Calculated properties

MoIr3 [P63/mmc], +2.4% biaxial strain in the (11-20) plane, other dimensions held by r2SCAN meta-GGA => density of states within about 0.2 eV of the Fermi level 0.623 states/eV per atom, energy relative to the unstrained cell 42.61 meV/atom, mean in-plane stress, positive in tension 18.58 GPa